DFT results

DFT (PBE) gives a sheet of MnFeSe2 (P-4m2) (4 layers) a magnetic moment of 0.83 μB/atom.
r2SCAN meta-GGA predicts that a (112̄0)-oriented film of Co-Pt compound CoPt (about 8 Å thick ({110} on the underlying cubic axes), with Ir for the outermost Co) has a magnetic moment of 0.96 μB/atom.
r2SCAN meta-GGA predicts that the (112̄0) facet of MnZn₄Se₅ (manganese zinc selenide) (R3m) (6.1 Å film) has a magnetic moment of 0.50 μB/atom.
DFT (PBEsol) predicts that the (110) facet of Mn-Co compound MnCo₃ (P4/mmm) (7.9 Å film) has a magnetic moment of 2.05 μB/atom.
DFT (PBEsol) gives FeNiB (Ima2) a magnetic moment of 0.73 μB/atom.
r2SCAN meta-GGA predicts that the (112̄0) facet of KCrS₂ (potassium chromium sulfide) (R3̄m) (3.6 Å film) has a magnetic moment of 0.75 μB/atom.
PW91 gives MnFe₂O₄ (manganese iron oxide) (Fd3̄m) a magnetic moment of 1.00 μB/atom. Experiment gives it a saturation moment per atom of 0.714 μB (spinel).
DFT (PBEsol) gives the (0001) facet of Mn₃Ge (manganese germanide) (P6₃/mmc) (8.2 Å film) a magnetic moment of 0.73 μB/atom.
PBE+D3(BJ) gives ordered Ge₀.₅Si₀.₅CrTe₃ (R3) a magnetic moment of 0.60 μB/atom.
PBE+D3(BJ) predicts that CrCo₃O₈ (chromium cobalt oxide) (R3̄m) has a magnetic moment of 0.26 μB/atom.
r2SCAN meta-GGA predicts that ilmenite MnCoO₃ (remark: not the ground state) has a magnetic moment of 1.20 μB/atom. In experiments on it, the saturation moment per atom is 0.14 μB (ilmenite, approximate, per formula unit).
PBE+U gives the (110) facet of Cs₂NiO₂ (cesium nickel oxide) (I4/mmm) (12.3 Å film) a magnetic moment of 0.40 μB/atom.
r2SCAN meta-GGA gives Ti₂CrN₃ (titanium chromium nitride) (Immm) a magnetic moment of 0.34 μB/atom.
DFT (PBEsol) predicts that the (100) facet of WVO₄ (tungsten vanadium oxide) (Cmmm) (13.2 Å film) (remark: not the ground state) has a magnetic moment of 0.24 μB/atom.
RPBE gives ordered Ta₀.₅Nb₀.₅MoIr₂Si₂ (Pm) a magnetic moment of 0.07 μB/atom.
DFT (PBEsol) gives a (001)-oriented film of CeTe (cerium telluride) (about 12 Å thick) a magnetic moment of 0.52 μB/atom.
r2SCAN meta-GGA predicts that Heusler TiCo₂Sn(110) (Fm3̄m) (6.4 Å film) (remark: doubtful) has a magnetic moment of 0.28 μB/atom.
DFT (PBEsol) predicts that the (110) facet of Mn-Zn compound MnZn (Pm3̄m) (10.4 Å film) has a magnetic moment of 1.55 μB/atom.
DFT (PBE) gives a two-dimensional (2D) nanosheet of NiTiCl₆ (nickel titanium chloride) (R3) (1 layer) a magnetic moment of 0.25 μB/atom.
DFT (PBE) predicts that FeBr₃ (iron bromide) (R3̄) has a magnetic moment of 1.25 μB/atom.
DFT (PBEsol) gives the (100) facet of Co-Fe compound CoFe (Cmmm) (7.0 Å film) a magnetic moment of 2.27 μB/atom.
LDA (VWN) predicts that a (111)-oriented film of Fe (about 7 Å thick, with Co for the outermost Fe) has a magnetic moment of 2.23 μB/atom.
DFT-LDA predicts that the Pd-Ni compound Pd₃Ni (C2/c) has a magnetic moment of 0.44 μB/atom.
BLYP predicts that B27 FeB has a magnetic moment of 0.61 μB/atom. In experiments on FeB (Pnma), the saturation moment per atom is 0.56 μB (FeB type, bulk magnetic measurements).
DFT (PBEsol) predicts that the (311) facet of Co-Cu compound CoCu₂ (Fm3̄m) (6.6 Å film) has a magnetic moment of 0.59 μB/atom.
DFT (PBEsol) gives the (110) facet of Ag-Co-Sn compound Ag₂CoSn (F4̄3m) (9.0 Å film) a magnetic moment of 0.25 μB/atom.
r2SCAN meta-GGA gives the Cr-Fe compound CrFe₂ (P3̄m1) (remark: doubtful) a magnetic moment of 1.33 μB/atom.
PW91 gives elpasolite Rb₂KCrF₆(110) (6.3 Å film) a magnetic moment of 0.30 μB/atom.
r2SCAN meta-GGA predicts that Fe3Ni2 (R-3m) has a magnetic moment of 1.99 μB/atom. As measured, Fe0.6Ni0.4 (alloy, Fm-3m) has a saturation moment per atom of 1.82 μB.
r2SCAN meta-GGA predicts that the (001) facet of Co-Ni-Cu compound Co₂NiCu₂ (Immm) (12.4 Å film) has a magnetic moment of 0.88 μB/atom.
DFT (PBEsol) gives BaFe₂OS₂ (Pmmn) a magnetic moment of 1.32 μB/atom.
r2SCAN+D3(BJ) gives the (100) facet of Li₂VAlO₄ (lithium vanadium aluminum oxide) (Pmmn) (4.0 Å film) a magnetic moment of 0.25 μB/atom.